Computed values

NbZrC₂ (niobium zirconium carbide) (space group R-3m, rhombohedral) (constrained to the HfZrC₂ lattice) was studied in SCAN, where its N(E) within ~0.2 eV of EF equals 0.327 states/eV per atom and its avg. Fermi velocity vF equals 6.290 10⁵ m/s.

Within DFT (PBE), TiAl3-type Ga₃Ta is found to have a N(E) within ~0.2 eV of EF of 0.215 states/eV per atom and an avg. Fermi velocity vF of 3.720 10⁵ m/s.